First-principles data

| formula | symmetry | case | functional | remark | result |
|---|---|---|---|---|---|
| ZnO | P63mc | slip by 1/3[-12-10] on (10-10), between atomic planes 1.87 Å apart, with 10×10²⁰ free electrons per cm³ | PBEsol on r2SCAN geometries | not checked against measurements | unstable SFE with out-of-plane relaxation only 1065 mJ/m² |
| gaseous MnI3 | - | name: manganese triiodide | r2SCAN-D4//ωB97X-D3(BJ) | not checked against measurements; probably a little low, as the bonds to iodine come out too short | vertical first electron affinity 3.15 eV |
| clean W(110) single-crystal surface | - | ordered monolayer of the alkyne C6H10 (R-C≡CH → RCC* + ½ H2, R = butyl), surface density 4.04 molecules per nm², 2 in each cell | BEEF-vdW on rev-vdW-DF2 geometries | this kind of calculation missed its lab check; such changes were mostly too negative | Φ_coated − Φ_uncoated -0.96 eV |
| SiHMe3 adsorbed on Ir(111), with a quarter layer of O in fcc hollows (2×2) | - | coverage 0.98 per nm², reacted: split into SiC3H9 (on O) and H (on O), 1 Si-H bond opened | rev-vdW-DF2 | not checked against measurements; other products may be lower | reactive adsorption energy from the gas (negative if exothermic) -2.22 eV |
| InGaZnO4 with an amorphous structure | - | Zn atom (bonded to 4 O; 3.78 Å from the defect) at interstitial H (charge -1; as a hydroxyl; nearest metals Ga at 2.4 Å, In at 2.6 Å, Ga at 2.7 Å, Zn at 2.8 Å and In at 3.3 Å) | HSE06 on r2SCAN geometries | such values missed their lab check; a learned potential made the glass; it may ionize in a larger cell; metals trap two of the electrons, and in HSE06 such forms are almost never as stable as charge +1 | ⁶⁷Zn NQCC (C_Q) 29.0 MHz |
| substitutional N on one Si site 3.1 Å below the Si-terminated PtSi(011) surface | - | c > a > b cell setting, N does not stay on the site when relaxed | r2SCAN+rVV10 on rescaled rev-vdW-DF2 geometries | the same calculation in rev-vdW-DF2 missed its lab check on pure metals; a host atom moved far off its site; metastable, as the impurity lies lower away from the site; reference state: a whole plane shifted sideways, so it may depend on the slab's size | ΔE_seg (this site minus the equivalent site at 5.1 Å depth) 0.02 eV |
| Al_Hf–V_O pair at the 180° domain wall lying in the (010) plane of the polar o-phase (Pca2₁) of Hf0.5Zr0.5O2 | - | charge state +1, 3-fold O site, defect positions (0, 0, 0) and (-0.25, -0.25, 0.25) in the cell of the nonpolar parent phase, alternating cation layers along c, tetragonal pattern and polar-layer registry preserved, 1 defect/53 Å² of wall, O atoms stay in their cation tetrahedra as the wall advances | LDA on r2SCAN+rVV10 geometries | not checked against measurements; the wall slides freely from some places; only estimated from the clean wall's barrier; uncorrected for its images' field, which can attract the wall | overall energy barrier for the domain wall to pass the defect, easier direction 1.301 eV; ΔE_barrier for the DW to pass the defect, overall, harder direction 1.378 eV |
| layered hexagonal phase of AlN containing calcium at 25% and tantalum at 12.5% of the cation sites, constrained to stay flat | - | zero external stress, random alloy modelled by one Al30Ca12Ta6N48 SQS | HSE06 on r2SCAN+rVV10 geometries | not checked against measurements | ΔE_v relative to wurtzite (anion alignment) 0.06 eV; lowest unoccupied level relative to that of the wurtzite phase, aligned at the anions -0.87 eV |
| substitutional S on Si sites at the (101) twin boundary of C54-TiSi2 | - | substitution at the Si position 2.0 Å out of the GB plane, 1 solute/0.80 nm², a-axis shortest, c-axis longest | r2SCAN | not checked against measurements | E_seg vs. substitutional solute in bulk TiSi2 (E_seg < 0: segregation favored) 0.33 eV |
| 1.5×10²¹ cm⁻³ B-doped Si3Ge (P-4m2 host, Si-site dopant fraction 4.17%) | - | ordered alloy, periodic array of neutral dopants, site beside 4 Si, at the undoped r2SCAN lattice, site symmetry -42m, no spin-orbit coupling | r2SCAN | not checked against measurements; another form is close in energy, and other methods may prefer it | carrier group velocity at the Fermi surface divided by that of the pristine host band, corrected for the array's zone folding 0.99; Fermi-surface spectral weight of the unfolded band 99 %; boron admixture in the band at the Fermi energy 3.4 %; fraction of the band on the replaced host atom prior to doping, at the Fermi surface 2.7 % |
| tantalum(III) nitride (TaN) | P-6m2, No. 187 | - | PBEsol + non-self-consistent spin-orbit coupling on rescaled r2SCAN geometries | not checked against measurements | ballistic conductance per cross-sectional area of the bulk crystal for [1-210] transport at 300 K 0.0190 ×10¹⁵ S/m² |
| clean TiN(100) | - | reaction WF6 → WF6* (between the inhibitors) at a full inhibitor layer of butanethiol (bound by BuSH → C4H9S* + ½ H2; 5.6 per nm²), less one molecule per cell,, 1.78 nm² surface unit cell, gas-phase pressure of 10 Pa | transition-state theory on r2SCAN+rVV10 | not checked against measurements; from a constrained structure, not a true saddle; the inhibitors move aside, over an unknown barrier; the reference layer relaxed to a lower form; the top may be a constrained point on the way into the layer; with estimated vibrations | Arrhenius activation energy for reaction from the adsorbed state (400 °C) 0.19 eV; log10 of the forward prefactor in s⁻¹ at 400 °C, with the adsorbed state as the initial state 12.2; log10 of the rate constant from the adsorbed state in s⁻¹ at 400 °C 10.8; log10 of the reverse rate constant in s⁻¹ at 400 °C 2.4; log10 of the one-way (forward) rate per site in s⁻¹ at 400 °C, with no reverse reaction 2.8 |
| regular Si-O bond near the interface of HfO2/SiO2 on Si0.75Ge0.25(001) strained to Si | - | 0.5 Å into the amorphous SiO2 from interface 1, the upper (001) face of Si0.75Ge0.25 against SiO2, total charge 0, reaction: Si-O + H2 → Si-H + H-O | HISS + transition-state theory with a kT/h prefactor | one path at one site in one model; may include a change elsewhere in the stack; the reactants have a lower arrangement; not checked against measurements | order of magnitude, log10(k/s⁻¹), of the forward rate with zero-point vibrational energy correction at 125 °C -12.8; order of magnitude, log10(k/s⁻¹), of the forward rate with zero-point vibrational energy correction at 400 °C -2.1 |
| α-germanium | - | complex of a substitutional Si dopant and a substitutional N dopant (Si_{Ge}–N_{Ge}), at the measured lattice, charge +1, C3v symmetry, atom: the defect's N, with 1 Si and 3 Ge as neighbours | r2SCAN | - | Einstein wavenumber ν̃_E in the stiffest direction with the remaining atoms held fixed 445 cm-1; single-atom vibrational frequency along the axis of intermediate stiffness with all other atoms frozen 340 cm-1; single-atom vibrational frequency in the softest direction with all other atoms frozen 339 cm-1 |
| amorphous SiO2 with a surface OH density of 4.1 nm⁻² | - | etch step (*O)2SiF2 + CH2F2(g) → (*O)SiF3 + *OCH2F (CH2F2 breaking the Si-O back bond; once the site has reacted with 1 HF), cleavage of the 1.61 Å bond of the Si initially coordinated by F at 1.57 and 1.58 Å and O at 1.60 and 1.61 Å, cell area 1.45 nm² | HSE06-D3(BJ)//r2SCAN+rVV10 with a ωB97M-V cluster correction | r2SCAN+rVV10 missed its lab check on barriers; one patch of a glass that a learned potential made; one site of one small amorphous model; the surface is metastable, as it has a lower form | E(TS) − E(adsorbed reactants) 2.49 eV; energy of the transition state with respect to the infinitely separated reactants 2.04 eV; reverse activation energy 2.44 eV |
| anatase TiO2 co-doped with 1 Sc substituting for Ti and 1 interstitial Li per 8 formula units | - | lowest in energy of the arrangements tried, relaxed to σ_ij = 0, P1 space group, ideal anatase frame with a ≤ b, one domain, fixed-strain response at 0 K | PBEsol | the same calculation in r2SCAN+rVV10 missed its lab check; functionals disagree over twofold along one direction; functionals give different space groups; the cell is polar, so this may be a frozen ferroelectric's response | static relative permittivity ε_r (lowest principal value) 25.3; intermediate principal static relative permittivity 75.9; static dielectric constant ε_s (largest principal component) 118 |
| gaseous Zr(iPr)(OMe)2 | - | name: isopropyldimethoxozirconium | ωB97M-V//ωB97X-D3(BJ) | not checked against measurements | electron affinity (adiabatic) 0.27 eV |
| uncovered (0001) face of ruthenium | - | Ru atom (bonded to 7 C, and to 3 Ru of the surface) of intact adsorbed tricarbonyl(2,3-dimethylbutadiene)ruthenium, adsorbed at a surface density of 0.99 × 10¹⁴ per cm² | r2SCAN ΔSCF on r2SCAN+rVV10 geometries | not checked against measurements; at best metastable, as a reacted form is lower; less sure for a transition metal in a compound | core-level Ru 3d5/2 binding-energy shift (relative to Ru bonded to 7 C in gaseous Ru(dmbd)(CO)3, after adding the adsorbate-free surface's work function) -1.75 eV; initial-state part of the Ru 3d5/2 shift (relative to Ru bonded to 7 C in gaseous Ru(dmbd)(CO)3, after adding the adsorbate-free surface's work function) 0.65 eV; final-state (screening) part of the Ru 3d5/2 shift (relative to Ru bonded to 7 C in gaseous Ru(dmbd)(CO)3, after adding the adsorbate-free surface's work function) -2.40 eV |
| diamond cubic elemental silicon | - | complex of H in an interstitial position and C in an interstitial position (H_{i}–C_{i}), charge 0, spin 1/2, about C1 symmetry, nucleus: Si with 1 C at 1.91 Å and 3 Si at 2.32 to 2.44 Å, 2.77 Å from the atom with the most spin | HSE06 | - | net unpaired spin inside the atomic Voronoi polyhedron 0.022 electrons; site-projected net spin of s character (PAW sphere) 0.004 electrons; p-projected spin magnetization within the atom's PAW sphere -0.002 electrons; d contribution to the site's PAW-sphere spin magnetisation 0.005 electrons |
| titanium adatom on molybdenum (100) | - | - | transition-state theory on PBEsol | the same calculation in r2SCAN+rVV10 missed its lab check on barriers | rate constant k_hop(25 °C) per path, easiest direction 0.32 s⁻¹; rate constant k_hop(100 °C) per path, easiest direction 140 s⁻¹; rate constant k_hop(250 °C) per path, easiest direction 150000 s⁻¹; rate constant k_hop(400 °C) per path, easiest direction 7.1e+06 s⁻¹ |
| the gas-phase dissociative electron attachment e⁻ + GeMe(OMe) → Ge(OMe)⁻ + CH3 | - | - | B2GP-PLYP-D3(BJ)//ωB97X-D3(BJ) | not checked against measurements | thermochemical threshold E_th(0 K) 2.13 eV |
| In-Ga-Zn oxide (amorphous, 3:1:2 metal atomic ratio) | - | Ga atom (neighbours O at 1.83, 1.84, 1.87 and 1.89 Å; nearest metal Ga at 2.78 Å), no defects, quench #6 | r2SCAN ΔSCF | not checked against measurements; a learned potential made the glass | core-electron binding energy shift ΔCEBE of Ga 2p from the Ga mean in the defect-free film 0.10 eV |
| amorphous In-Ga oxide (In:Ga = 1:1) | - | H atom (no metal; nearest O at 2.08 and 2.45 Å; H at 0.760 Å) at an O vacancy holding two H (charge +1; as H2; the missing O was bonded to 1 In and 2 Ga; nearest metals Ga at 1.8 Å, In at 2.1 Å, Ga at 3.0 Å, Ga at 3.0 Å and Ga at 3.2 Å) | r2SCAN | not checked against measurements; a learned potential made the glass; it may ionize in a larger cell; this form is never the stable one in HSE06 | one-third of the trace of the ¹H hyperfine tensor 73.8 MHz; ¹H HFCC (smallest-magnitude principal component) 71.8 MHz; ¹H A-tensor principal value (middle by absolute value) 72.8 MHz; ¹H hyperfine interaction along the principal axis of strongest coupling 76.8 MHz |
| C2H6 adsorbed on bare rutile TiO2(110) | - | coverage 0.87 per nm², intact | r2SCAN+rVV10 | - | deformation energy of the surface 0.03 eV; adsorbate deformation energy 0.05 eV; interaction energy of the strained adsorbate and surface in the distortion/interaction analysis -0.54 eV; nonlocal dispersion contribution to the adsorption energy -0.24 eV |